With RPBE, we obtain for grain-boundary diffusion of Hf along the (11-22)[1-100] symmetric tilt boundary of hcp Ru (remark: the same calculation in r2SCAN missed its lab check) an activation enthalpy of diffusion in the [1-100] direction, including any defect formation enthalpy of 3.95 eV, an activation enthalpy of diffusion in the [11-2-3] direction, including any defect formation enthalpy of 3.45 eV, an activation energy in the easiest direction minus the bulk value of -1.06 eV and an effective boundary activation energy with segregation, Qgb + E_seg, minus the bulk activation energy (lowest-Q direction) of -1.58 eV.
Calculations on C diffusion along the Σ5 (310)[001] symmetric tilt grain boundary in bcc W with r2SCAN (remark: this method missed its lab check) yield an activation enthalpy of diffusion in the [001] direction, including any defect formation enthalpy of 2.00 eV, an activation enthalpy of diffusion in the [1-30] direction, including any defect formation enthalpy of 2.06 eV, an activation energy in the easiest direction minus the bulk value of 0.39 eV and an effective boundary activation energy with segregation, Qgb + E_seg, minus the bulk activation energy (lowest-Q direction) of -2.49 eV.
With RPBE, we obtain for Mn diffusion along the Σ5 (310)[001] symmetric tilt grain boundary in fcc Ir (remark: the same calculation in r2SCAN missed its lab check; may depend on the cell's width) an activation enthalpy of diffusion in the [001] direction, including any defect formation enthalpy of 1.92 eV, an activation energy in the easiest direction minus the bulk value of -2.07 eV and an effective boundary activation energy with segregation, Qgb + E_seg, minus the bulk activation energy (lowest-Q direction) of -2.16 eV.
Calculations on intergranular diffusion of S along the Σ5 (310)[001] symmetrical tilt boundary in fcc Au with r2SCAN (remark: this method missed its lab check) yield an activation enthalpy of diffusion in the [001] direction, including any defect formation enthalpy of 0.56 eV.
With r2SCAN, we obtain for P diffusion along the Σ11 (113)[1-10] symmetric tilt grain boundary in fcc Rh (remark: this method missed its lab check) an activation enthalpy of diffusion in the [1-10] direction, including any defect formation enthalpy of 2.14 eV, an activation enthalpy of diffusion in the [33-2] direction, including any defect formation enthalpy of 2.43 eV, an activation energy in the easiest direction minus the bulk value of 0.07 eV and an effective boundary activation energy with segregation, Qgb + E_seg, minus the bulk activation energy (lowest-Q direction) of -0.72 eV.
With PBEsol, we obtain for grain boundary diffusion of Ta along the Σ3(111)[1-10] symmetric tilt boundary of fcc Cu (remark: the same calculation in r2SCAN missed its lab check) an activation enthalpy of diffusion in the [1-10] direction, including any defect formation enthalpy of 1.91 eV, an activation enthalpy of diffusion in the [11-2] direction, including any defect formation enthalpy of 1.91 eV, an activation energy in the easiest direction minus the bulk value of -0.06 eV and an effective boundary activation energy with segregation, Qgb + E_seg, minus the bulk activation energy (lowest-Q direction) of -0.06 eV.
Calculations on S diffusion along the Rh(111)/Ti-terminated TiN(111) coincidence interface (16:13 coincidence cell, rotation angle 13.9°, TiN strained by -0.4% and -0.4%) with RPBE (remark: the same calculation in r2SCAN missed its lab check; an idealized interface; may depend on the cell's width) yield an activation enthalpy of diffusion in the [-101] direction, including any defect formation enthalpy of 2.37 eV, an activation enthalpy of diffusion in the [1-21] direction, including any defect formation enthalpy of 2.37 eV, an activation energy in the easiest direction minus the bulk value of 0.30 eV and an effective boundary activation energy with segregation, Qgb + E_seg, minus the bulk activation energy (lowest-Q direction) of -0.36 eV.